DFT results

[DFT (LDA)] CsRbNa2Cd2O4 (C2, monoclinic) (remark: doubtful: it includes the strain energy of another functional's geometry): energy of mixing from RbNaCdO2 and CsNaCdO2 in the C2/c structure = 3.684 meV/atom